DFT results

Hf2ZrTiSi4 (Pm), neutral Hf vacancy (site 1 of 2), 32-atom cell, from the pure elements
functional: DFT (LDA)
remark: doubtful: it includes the strain energy of another functional's geometry
E$_{form}$: 3.93 eV